AlMgY (P63/mmc, hexagonal); DFT (r2SCAN); bare Drude plasma energy 3.01 eV; lowest bare plasma energy over all polarisations 2.82 eV; energy of the lowest-lying plasmon 13.16 eV; solar absorptance of an opaque sample 44 %; T_lum (film thickness 10 nm) 19 %; spectral extent of optical hyperbolicity 0.00 eV
ZrCrP (P4/nmm); DFT (r2SCAN); bare Drude plasma energy 2.22 eV; energy of the lowest-lying plasmon 19.45 eV; solar absorptance of an opaque sample 43 %; T_lum (film thickness 10 nm) 22 %; spectral extent of optical hyperbolicity 0.00 eV; mean imaginary part of the interband dielectric function from 800 to 2500 nm 43